The band of the Si-N stretch of NH bonded to C and Si (mixed with the rock of SiH2 bonded to N and O; one mode per cell) at the reacting site before the step O-SiH2(NHtBu)* + H2O → O-SiH2(OH)* + tBuNH2 (earlier: SiH2(NHtBu)2 binds at O-H and loses NHtBu as tBuNH2) on a-InGaZnO4 with 6.9 surface OH sites per nm² (slab model with a cell area of 1.2 nm²) was studied in r2SCAN+rVV10 (remark: such values missed their lab check in r2SCAN+rVV10; one small patch, and a learned potential made the glass), where its harmonic wavenumber equals 618 cm-1.
Within DFT-HSE06, a Sr-for-Ga substitution in beta-Ga2O3 (charge +1, spin 1, on the Ga site with 6 O at a mean 2.00 Å, about Cs symmetry, nucleus: O with 3 Ga at 1.87 to 2.08 Å, 2.36 Å from the atom with the most spin, mean of 2 alike) (remark: a lower, rearranged state exists; the sign means little, as η is near 1) is found to have a quadrupole coupling eQVzz/h of ¹⁷O of 3.33 MHz and a field-gradient asymmetry η of 0.94.